Calculated properties

## Zr2InN MAX phase, +2% biaxial strain in the (11-20) plane
HSE12 results
calculated band gap: 0.00 eV

## orthorhombic Hg4MgS4Te [#44]
GGA-PBEsol results
bulk elastic modulus: 55 GPa

## trigonal W3VSi2C6 [#156], at 2.5 GPa
r2SCAN meta-GGA results
lowest zone-center optical phonon frequency (negative if imaginary): 38.65 cm-1

## triclinic As2OSeS [#1]
r2SCAN+D3(BJ) results
highest phonon frequency at q = 0 for the cell used in the calculation: 738.4 cm-1

## orthorhombic AgCu2PS4 [#31], +1.6% biaxial strain in the (001) plane, other dimensions held
GGA-PBEsol results
remark: doubtful
average ε∞: 9.374
mean long-wavelength refractive index: 3.062

## cubic Ir2CuGa [#225], on the lattice of Ir2CuAl
r2SCAN+D3(BJ) results
density of states N(E) averaged over approximately EF ± 0.2 eV: 0.887 states/eV per atom
mean Fermi velocity ⟨vF⟩: 4.139 10⁵ m/s

## cubic MoRuNiAl [#216], on the lattice of TiRuNiAl
r2SCAN meta-GGA results
lowest zone-center optical phonon frequency (negative if imaginary): 151.0 cm-1

## tetragonal VPtO4 [#109]
r2SCAN meta-GGA results
remark: not the ground state
density: 8.297 g/cm³
mean nearest-neighbour distance: 1.928 Å
a-axis length: 6.368 Å
unit-cell parameter c: 6.120 Å
average nearest-neighbor distance at the 6-coordinate V site: 1.929 Å

## tetragonal Mg4PtCu [#97]
BEEF-vdW results
formation enthalpy: -0.39 eV/atom

## La2SiO5 [I41/amd]
mBEEF results
calculated band gap: 2.89 eV
measured: La2SiO5 (P21/c): optical gap = 4.94 eV (undoped, indirect-allowed Tauc plot, diffuse reflectance)

## GeSi5C2 [Pmm2], +3.6% uniaxial strain along [100]
mBEEF results
density of states N(E) averaged over approximately EF ± 0.2 eV: 0.025 states/eV per atom
E(ε) − E(0): 13.86 meV atom⁻¹
uniaxial stress (tension positive): 8.194 GPa

## rhombohedral Ga3Al2P2Sb3 [#160]
HSE06 hybrid DFT results
average volume per atom: 25.3 Å3/atom